Formula & Symmetry & Method & Result \\
\hline
indium selenochloride & No. 14 & r²SCAN+rVV10 & first-neighbor distance r(In–Se) 2.61 Å; first-neighbor distance r(In–Cl) 2.66 Å \\
Cs$_2$GeI$_2$Br$_2$ & No. 139 & r²SCAN+rVV10 & first-neighbor distance r(Ge–Br) 2.81 Å; first-neighbor distance r(Ge–I) 2.90 Å; first-neighbor distance r(Cs–Br) 3.53 Å \\
ZrFe$_4$Au & No. 216 & r²SCAN & shortest Fe–Fe bond length 2.45 Å; first-neighbor distance r(Fe–Au) 2.89 Å; first-neighbor distance r(Zr–Fe) 2.89 Å \\
Cu$_2$SiS$_3$ & No. 44 & r²SCAN & first-neighbor distance r(Si–S) 2.10 Å; first-neighbor distance r(Cu–S) 2.27 Å \\
Cu$_6$GaO$_8$Br & No. 225 & r²SCAN & first-neighbor distance r(Cu–O) 1.89 Å; first-neighbor distance r(Ga–O) 2.16 Å; first-neighbor distance r(Cu–Br) 3.18 Å \\
NaTc$_{12}$Br$_{25}$ & No. 2 & r²SCAN+rVV10 & shortest Tc–Tc bond length 2.14 Å; first-neighbor distance r(Tc–Br) 2.46 Å; first-neighbor distance r(Na–Br) 2.97 Å \\
CaFe6Ge6 & Immm & r²SCAN & first-neighbor distance r(Fe–Ge) 2.49 Å; shortest Ge–Ge bond length 2.50 Å; first-neighbor distance r(Ca–Ge) 2.83 Å \\
LiSnRuO$_4$ & No. 74 & r²SCAN & first-neighbor distance r(Li–O) 1.97 Å; first-neighbor distance r(Sn–O) 2.06 Å; first-neighbor distance r(Ru–O) 2.07 Å \\